Simulation summary

compound  space group  case  theory  remark  result
Al5N3PAs  R3m  -  PET-MAD-S 1.6 (machine-learned potential)  -  shear modulus (Hill average) 53.22 GPa; Young's modulus (Hill average) 140.5 GPa; elastic constant C11 192.9 GPa; elastic constant C12 70.21 GPa; elastic constant C13 96.36 GPa; elastic constant C33 289.4 GPa
NaLi2YP2  P-3m1  -  r2SCANh  -  calculated smallest direct gap 2.214 eV
SrIr2P2  I4/mmm  +3% uniaxial strain along [110]  rSCAN  -  density of states within about 0.2 eV of the Fermi level 0.406 states/eV per atom
P13C2  R-3m  -  HSE06  -  lowest optical phonon at the zone centre (negative if imaginary) -216.6 cm⁻¹
ordered TiSe1.5Te0.5  P3m1  -  HSE06  -  calculated band gap 0.34 eV
Pt2Ni3Co3  R3m  -  PBEsol  -  density of states within about 0.2 eV of the Fermi level 1.515 states/eV per atom; spin polarisation near the Fermi level -71.33 %; largest spin moment on one atom 1.874 μB
Pd6SbTe2  I4mm  -  HSE12  -  calculated band gap 0.00 eV
Ga2HgRhSr  P4/mmm  -  r2SCAN  -  formation energy -0.43 eV/atom
Sc8B2N2Se3S  C2/m  -  PBEsol  -  volume 15.8 Å³/atom
BiPtTlO6  P312  +0.8% (10-10) biaxial strain  PET-MAD-S 1.6 (machine-learned potential)  -  energy relative to the unstrained cell 1.010 meV/atom; mean in-plane stress, positive in tension 1.487 GPa
GeWS2Se2  C2/m  -  HSE06  -  calculated band gap 0.00 eV
Zn3Ni7  C2/m  non-spin-polarized  MS1  doubtful: it includes the strain energy of another functional's geometry  energy relative to the ferromagnetic start 38.13 meV per Ni atom
Al3IrTa2  P6_3/mmc  at 4 GPa  r2SCAN  -  volume 15.0 Å³/atom
Al2InNP2  P3m1  -  PBEsol  -  volume 18.4 Å³/atom
Ge3Si4C5  P3m1  -  PET-OMat-S (machine-learned potential)  without LO-TO splitting  highest zone-center phonon frequency 959 cm-1
NbYPb2O6  C2/m  in the Pb2LaNbO6 lattice  HSE06  -  onset of strong absorption (10 per μm) 4.621 eV; reflectance at 589 nm 15.15 %; refractive index at 589 nm 2.275; extinction coefficient at 589 nm 0.000; refractive index at 193 nm 2.320; extinction coefficient at 193 nm 1.478